Simulation summary

- Ni2MnTaO6 (R3): SevenNet-l3i5 (machine-learned potential) lowest optical-branch frequency at the BZ center (negative for an imaginary mode) 116.2 cm^-1
- Nb3WTi2C6 (P-3m1): PET-OMAD-S (machine-learned potential) lowest optical-branch frequency at the BZ center (negative for an imaginary mode) 64.27 cm^-1
- Nb₈CuNi₃In₁₂ (R3̄m, No. 166): PET-OMat-S (machine-learned potential) lowest optical-branch frequency at the BZ center (negative for an imaginary mode) -52.45 cm^-1
- InB₃P₂Sb₂ (Cmm2, No. 35): MACE-MPA-0 (machine-learned potential) (remark: doubtful: it relaxed to a cell whose proportions differ from the given one's by over 8%) lowest optical-branch frequency at the BZ center (negative for an imaginary mode) 44.83 cm^-1
- MnFe2Al (P4/mmm): r2SCAN (remark: doubtful) lowest optical-branch frequency at the BZ center (negative for an imaginary mode) 224.1 cm^-1
- CuMn₂NbO₆ (R3, No. 146): CHGNet 0.3.0 (machine-learned potential) lowest optical-branch frequency at the BZ center (negative for an imaginary mode) -311.0 cm^-1
- La₄CoBi₂ (Cmmm, No. 65): PBEsol lowest optical-branch frequency at the BZ center (negative for an imaginary mode) 31.47 cm^-1
- GaAl₂B₂Sb₅ (R3m, No. 160): PET-MAD-S 1.6 (machine-learned potential) lowest optical-branch frequency at the BZ center (negative for an imaginary mode) 39.88 cm^-1
- TaTiCo₃Al₃ (Pmm2, No. 25): MACE-MPA-0 (machine-learned potential) lowest optical-branch frequency at the BZ center (negative for an imaginary mode) 38.79 cm^-1
- LaTlS₂ (R3̄m, No. 166): optB88-vdW lowest optical-branch frequency at the BZ center (negative for an imaginary mode) 41.97 cm^-1
- C14H12N2O4 (P-1), at 1.5 GPa: PET-OMAD-S+D3(BJ) (machine-learned potential) lowest optical-branch frequency at the BZ center (negative for an imaginary mode) 73.54 cm^-1
- Pb₄CdSe₅ (I4/mmm, No. 139): PBEsol lowest optical-branch frequency at the BZ center (negative for an imaginary mode) -39.91 cm^-1, absorption edge at α = 10 μm⁻¹ 1.334 eV, reflectivity R(λ = 589 nm) 58.70 %, real part of the complex refractive index at 589 nm 5.688, Im(ñ) at 589 nm 3.219, real part of the complex refractive index at 193 nm 1.149
- Ra₂Sr₂SiGe (P4̄m2, No. 115): PBEsol lowest optical-branch frequency at the BZ center (negative for an imaginary mode) 28.90 cm^-1
- Mg₂HgZnS₄ (P3m1, No. 156): PBEsol lowest optical-branch frequency at the BZ center (negative for an imaginary mode) 29.45 cm^-1
- Ru₆Al₅Pb (Cmmm, No. 65): PET-MAD-S 1.6 (machine-learned potential) lowest optical-branch frequency at the BZ center (negative for an imaginary mode) 102.9 cm^-1
- Ta2MoPt (P4/mmm): PBEsol lowest optical-branch frequency at the BZ center (negative for an imaginary mode) 108.8 cm^-1